{"compound": "[VOF(H2O)4]+ (solvent: water)", "system": "spin-1/2, in a distorted octahedral environment", "method": "ωB97M-V/SMD//B3LYP-D4 with no outer waters", "V charge in Knizia's intrinsic atomic orbital scheme [e]": 1.47, "partial charge of the coordinated fluorine atom in the intrinsic atomic orbital basis [e]": -0.62, "⟨q_IAO⟩ of the H₂O ligands [e]": 0.17, "IAO charge on the oxo ligand [e]": -0.52, "q_IAO(most positive H) [e]": 0.448, "atomic spin population of vanadium": 1.11}